Simulation summary

formula & space group & case & functional & result & observed \\
\hline
SrHfF$_6$ & Fm$\bar{3}$m & ion: Pb2+ & r²SCAN with spin-orbit coupling, ΔSCF scaled to measurement & A-band energy E$_A$ of Pb²⁺ in absorption 6.53 eV & - \\
Fe(OH)Cl & P63mc & - & r²SCAN+rVV10 & theoretical density 3.54 g cm⁻³; energy above the convex hull of competing phases 47 meV per atom; atomization energy per atom 4.02 eV/atom & - \\
SrNi2AlO6 & P-1 & - & r2SCAN meta-GGA & site magnetic moment (max.) 0.81 Bohr magnetons & - \\
Li2SiAs2 & P212121 & start: r²SCAN & GW (G0W0@r²SCAN) & calculated bandgap 2.31 eV & - \\
Li$_3$V$_7$O$_{10}$ & P1 & - & r²SCAN+U & theoretical density 4.85 g cm⁻³ & - \\
Pb$_3$O$_4$ & C2/m & - & r2SCAN meta-GGA & r2SCAN high-frequency relative permittivity 5.91 & - \\
Ni9RhIr2 & C2/m & - & r2SCAN meta-GGA & site magnetic moment (max.) 0.90 Bohr magnetons; J$_s$ 0.80 T; abs(P(E$_F$)) 56 %; min(E$_{non}$-FM) − E$_{FM}$ 30 meV per magnetic atom & - \\
MnFeF5 & P4/n & - & r²SCAN+U & E$_f$ -2.72 eV/atom & - \\
Ti$_2$VO$_5$ & C2/c & - & r²SCAN+U & magnetic moment 0.00 μ_B/atom & - \\
2H-NiBaO₃ & - & - & HSE06 hybrid DFT & calculated bandgap 3.25 eV & - \\
MnV2O6 & C2/m & - & DFT (PBE) & E$_f$ -2.18 eV/atom & formation enthalpy = -477.9 kcal/mol (298 K, calorimetry) \\
NiAuGe$_2$ & P$\bar{3}$m1 & - & r2SCAN meta-GGA & magnetic moment 0.00 μ_B/atom & - \\
CrNbVO$_6$ & P4$_2$nm & transition: Curie & r²SCAN fit to orders, mean field & mean-field T$_C$ from exchange constants fitted to the energies of magnetic configurations 198 K & - \\
PbS & P2$_1$3 & - & HSE06 hybrid DFT & calculated bandgap 1.88 eV & PbS (NaCl type, Fm-3m): band gap = 0.42 eV \\
Y$_2$CuGa & Amm2 & - & r2SCAN meta-GGA & shear modulus 32 GPa; Young's modulus 82 GPa & - \\
K2GeAs2 & Ibam & - & DFT (PBE) & theoretical density 3.13 g cm⁻³; energy above the convex hull of competing phases -27 meV per atom; atomization energy per atom 2.69 eV/atom & - \\